Computed values

NiFe intermetallic in Pmma, (001) slab, 12.9 Å thick by PBEsol => net moment 1.63 μB per atom
β-Ge3N4, neutral H interstitial (H_i), 28-atom cell, N-rich growth conditions by r2SCAN (remark: doubtful: it includes the strain energy of another functional's geometry) => defect formation energy 1.78 eV
Ni, (111) surface slab, ~10 Å thick, outermost Ni replaced by Co by PBEsol => mean distance to the nearest neighbour 2.426 Å, height between the outermost atoms 7.970 Å, distance from a replaced site to the nearest atom of the rest of the film 2.420 Å
Mg5Pb in P-62m, Zn substituting for Mg (next to 10 Mg and 2 Pb), 1 in 30 by PBEsol => density of states within about 0.4 eV of the Fermi level 0.418 states/eV per atom
cobalt hafnium zirconium silicide Co4HfZrSi4 in P4/mmm by PBE => density of states within about 0.4 eV of the Fermi level 0.580 states/eV per atom, shear modulus (Hill average) 108.4 GPa, Young's modulus (Hill average) 272.8 GPa, elastic constant C11 306.6 GPa, elastic constant C12 123.3 GPa, elastic constant C13 126.5 GPa
tetragonal PbTiO3 in P4mm, Sb atom occupying a Pb lattice site (SbPb), with 25% antimony by PBE => net spin moment of the cell 1.001 μB, largest spin moment on one atom 0.240 μB
CdZn4STe4 in Imm2, (100) surface, 4.3 Å film by PBE => ionization potential 5.53 eV
Al4AsP3 in P-43m by PET-MAD-S 1.6+D3(BJ) (machine-learned potential) => bulk modulus 79 GPa
zinc cadmium gallium oxide ZnCdGa4O8 in F-43m by TPSS (remark: doubtful) => hole mass (harmonic mean over directions) 2.198 m_e
CdZnS2, (11-20) film, about 8 Å thick (on the ordered crystal's own axes) by PBEsol => lattice constant a 6.531 Å, lattice constant b 6.820 Å, mean distance to the nearest neighbour 2.329 Å, height between the outermost atoms 6.557 Å
BiInSb2Te6 in Cm, nanosheet, 2-layer-thick film by LDA (remark: doubtful) => electron affinity 4.59 eV
vanadium selenide VSe2 in P-3m1 by PBE+D3(BJ) (remark: not the ground state) => volume 18.8 Å³ per atom
magnesium zirconium oxide Mg2ZrO4 in I-42d by PBEsol => elastic constant C33 97.36 GPa, elastic constant C44 44.86 GPa, highest zone-centre vibration of the computed cell 738.4 cm⁻¹, transverse speed of sound in a polycrystal 2.763 km/s, elastic Debye temperature 387.2 K
indium aluminum sulfide InAlS3 in R-3, (10-10) slab, 5.5 Å thick by LDA (remark: doubtful: it includes the strain energy of another functional's geometry) => surface energy 0.49 J/m²
Cd2SSe (11-20) in P3m1, 8.4 Å thick by HSE06@PBE => computed band gap 2.59 eV
indium aluminum arsenide In2AlAs3 in I-4m2, neutral As vacancy (VAs) (next to 2 Al and 2 In), 30-atom supercell, elemental reference states by SevenNet-0 (machine-learned potential) => defect formation energy 2.24 eV